First-principles data

Calculations on Be4Te3Se in P-43m with PET-MAD-S 1.6+D3(BJ) (machine-learned potential) yield a mean atomic volume of 21 Å3/atom.
With DFT (PBE), we obtain for TaW3 in R-3m a mean atomic volume of 17 Å3/atom.
Calculations on RbKBrI in P4/mmm with PBE+D3(BJ) yield a mean atomic volume of 43 Å3/atom.
With Stillinger-Weber (force field), we obtain for Cd3S2Se2Zn in Pm a mean atomic volume of 25 Å3/atom.